Simulation summary

Formula	Symmetry	Case	Functional	Result
χ-Co₃W	-	biaxially strained by -1.2% in the (0001) plane	EAM (force field)	total energy per atom referenced to zero strain 4.589 meV atom⁻¹; average in-plane stress (tensile positive) -5.212 GPa
hexagonal AlHf₄C₂As	P-6m2	-	PET-OMat-S (machine-learned potential)	Voigt–Reuss–Hill shear modulus 95.78 GPa; Hill-averaged Young's modulus 236.5 GPa; elastic constant C11 260.2 GPa; elastic constant C12 81.33 GPa; elastic constant C13 94.86 GPa; elastic constant C33 274.3 GPa